Task: estimate the rev-vdW-DF2 result for N2 adsorbed on Sc/Si-terminated ScSi(010) (axes c < a < b).
Answer: nearest-neighbour N_ads–Sc_surf distance 2.19 Å and adsorbate N–N bond length 1.18 Å